Simulation summary

Within DFT-HSE06, Al incorporated on the Ge sublattice (AlGe) in ordered ZnGe0.5Si0.5N2 [I-4] (remark: further charges may be stable) is found to have a (0/−1) thermodynamic transition level above the valence band edge of 0.43 eV and a (0/−1) thermodynamic transition level below the conduction band edge of 3.57 eV. Within DFT-HSE06, a vacant In site (VIn) in 2H-InAs is found to have a (+1/0) thermodynamic transition level above the valence band edge of 0.47 eV and a (+1/0) thermodynamic transition level below the conduction band edge of 0.00 eV. Within r²SCAN with HSE06 band edges, a vacant As site (VAs) in ordered TiRhSb0.5As0.5 [Pm] (site 1b at 0.62 0.5 0.37) (remark: further charges may be stable) is found to have a (−2/−3) thermodynamic transition level above the valence band edge of 1.21 eV and a (−2/−3) thermodynamic transition level below the conduction band edge of 0.28 eV. Within DD-RSH-CAM, C incorporated on the As sublattice (CAs) in SrLaAsSe [R3m] is found to have a (0/−1) thermodynamic transition level above the valence band edge of 0.85 eV and a (0/−1) thermodynamic transition level below the conduction band edge of 0.62 eV. Within DFT-HSE06, Al vacancy in CuAu-ordered GaAlAs2 [P-4m2] (remark: further charges may be stable) is found to have a (−1/−2) thermodynamic transition level above the valence band edge of 0.86 eV, a (−1/−2) thermodynamic transition level below the conduction band edge of 0.98 eV, a (−2/−3) thermodynamic transition level above the valence band edge of 1.14 eV and a (−2/−3) thermodynamic transition level below the conduction band edge of 0.71 eV. The Be-F pair (Be_Si–F_i) in 4H-SiC was studied in DFT-r2SCAN (remark: Be_Si–F_i can rearrange into a lower defect), where its (0/−1) thermodynamic transition level above the valence band edge equals 0.71 eV and its (−1/−3) thermodynamic transition level above the valence band edge equals 2.36 eV. Within r²SCAN+rVV10 with HSE06 band edges, Al incorporated on the Si sublattice (AlSi) in La3CuSiSe7 [P6_3] is found to have a (0/−1) thermodynamic transition level above the valence band edge of 0.06 eV and a (0/−1) thermodynamic transition level below the conduction band edge of 2.21 eV. C vacancy in C6H3Cl2OTl [P21/c] (site 4e at 0.46 0.19 0.6) was studied in r²SCAN+rVV10 with HSE06 band edges (remark: further charges may be stable), where its (+1/0) thermodynamic transition level above the valence band edge equals 0.43 eV and its (+1/0) thermodynamic transition level below the conduction band edge equals 3.35 eV. Within DFT-r2SCAN, the O-O pair (O_i–O_i) in InGaZnO4 [P2/m] (an ordered alloy) (remark: O_i–O_i(-4) may not be converged; at or just beyond a band edge in HSE06) is found to have a (−2/−4) thermodynamic transition level above the valence band edge of 2.00 eV. Li incorporated on the Cd sublattice (LiCd) in ordered Cd0.2Zn0.8Te0.8Se0.2 [Imm2] was studied in r²SCAN+rVV10 with HSE06 band edges, where its (0/−1) thermodynamic transition level above the valence band edge equals 0.04 eV and its (0/−1) thermodynamic transition level below the conduction band edge equals 1.98 eV. The Ti-vacancy pair (TiHf–VHf) in o-HfO2 [Pca2_1] was studied in DFT-r2SCAN (remark: the host may rearrange around Ti_Hf–v_Hf(0); the host may rearrange around Ti_Hf–v_Hf(-1); Ti_Hf–v_Hf can rearrange into a lower defect), where its (0/−1) thermodynamic transition level above the valence band edge equals 0.75 eV. Within DFT-r2SCAN, C on N's site next to Y on Al's site in wurtzite AlN [P63mc] (remark: C_N–Y_Al(+4) may not be converged) is found to have a (+4/+3) thermodynamic transition level above the valence band edge of -0.23 eV. Within DD-RSH-CAM, interstitial Be in wurtzite BeTe [P63mc] is found to have a (+2/+1) thermodynamic transition level above the valence band edge of 1.39 eV, a (+2/+1) thermodynamic transition level below the conduction band edge of 1.76 eV, a (+1/0) thermodynamic transition level above the valence band edge of 1.77 eV, a (+1/0) thermodynamic transition level below the conduction band edge of 1.38 eV, a (0/−1) thermodynamic transition level above the valence band edge of 2.29 eV and a (0/−1) thermodynamic transition level below the conduction band edge of 0.86 eV. Within r²SCAN+rVV10 with HSE06 band edges, Ba on Rb's site in Rb2PtCl6 [Fm-3m] (remark: further charges may be stable) is found to have a (+1/0) thermodynamic transition level above the valence band edge of 2.12 eV and a (+1/0) thermodynamic transition level below the conduction band edge of 1.04 eV. A vacant F site (VF) in NaAgZnF4 [Imma] (site 8i at 0.23 0.25 0.04) was studied in r²SCAN with HSE06 band edges, where its (+1/−1) thermodynamic transition level above the valence band edge equals 2.84 eV and its (+1/−1) thermodynamic transition level below the conduction band edge equals 0.93 eV. Within DFT-HSE06, Pr incorporated on the La sublattice (PrLa) in La3BeAlS7 [P6_3] (remark: 4f levels left out) is found to have a (+2/0) thermodynamic transition level above the valence band edge of 0.03 eV and a (+2/0) thermodynamic transition level below the conduction band edge of 2.97 eV. Within r²SCAN with HSE06 band edges, N on O's site in triclinic WO3 [P-1] (site 2i at 0.22 0.03 1.01) is found to have a (+1/−1) thermodynamic transition level above the valence band edge of 1.58 eV and a (+1/−1) thermodynamic transition level below the conduction band edge of 1.39 eV. Within DFT-HSE06, the N-N pair (NO–NO) in rock-salt MgO is found to have a (+3/+2) thermodynamic transition level above the valence band edge of 1.36 eV, a (+3/+2) thermodynamic transition level below the conduction band edge of 5.18 eV, a (+2/−1) thermodynamic transition level above the valence band edge of 2.31 eV, a (+2/−1) thermodynamic transition level below the conduction band edge of 4.23 eV, a (−1/−2) thermodynamic transition level above the valence band edge of 3.42 eV and a (−1/−2) thermodynamic transition level below the conduction band edge of 3.12 eV. Within DD-RSH-CAM, Zr incorporated on the La sublattice (ZrLa) in LaCuOS [P4/nmm] is found to have a (+1/0) thermodynamic transition level above the valence band edge of 2.03 eV, a (+1/0) thermodynamic transition level below the conduction band edge of 1.51 eV, a (0/−1) thermodynamic transition level above the valence band edge of 2.53 eV and a (0/−1) thermodynamic transition level below the conduction band edge of 1.02 eV. The Al-Al pair (AlGe–AlGe) in alpha-quartz GeO2 was studied in DFT-HSE06 (remark: the host may rearrange around Al_Ge–Al_Ge(+1); a lower state of Al_Ge–Al_Ge(+1) may be missing), where its (+1/−1) thermodynamic transition level above the valence band edge equals 1.49 eV and its (+1/−1) thermodynamic transition level below the conduction band edge equals 3.98 eV. A vacant Cu site (VCu) in CuP2Se [Pbca] was studied in r²SCAN+rVV10 with HSE06 band edges, where its (0/−1) thermodynamic transition level above the valence band edge equals 0.06 eV and its (0/−1) thermodynamic transition level below the conduction band edge equals 1.40 eV. Al incorporated on the Zn sublattice (AlZn) in ordered Mg0.75Zn0.25O [P-43m] was studied in DFT-HSE06 (remark: further charges may be stable), where its (+1/0) thermodynamic transition level above the valence band edge equals 4.33 eV and its (+1/0) thermodynamic transition level below the conduction band edge equals 0.12 eV. Within r²SCAN with HSE06 band edges, interstitial As in AgAsTeO6 [P-31c] (remark: further charges may be stable) is found to have a (+3/+1) thermodynamic transition level above the valence band edge of 0.67 eV and a (+3/+1) thermodynamic transition level below the conduction band edge of 1.44 eV. Within r²SCAN+rVV10 with HSE06 band edges, a H interstitial defect (H_i) in CuAlSnSe4 [I-4] (remark: further charges may be stable) is found to have a (+1/−1) thermodynamic transition level above the valence band edge of 1.19 eV and a (+1/−1) thermodynamic transition level below the conduction band edge of 0.40 eV.